* monoclinic Pb3S2Te (#15), Ag_Pb (site 1 of 2), substituted fraction x = 1/18: HSE06 calculated widest gap in the density of states around EF 1.036 eV, calculated HOMO-LUMO gap 0.000 eV
* tetragonal MgGa2SnN4 (#121): HSE06 calculated widest gap in the density of states around EF 2.433 eV, calculated HOMO-LUMO gap 2.433 eV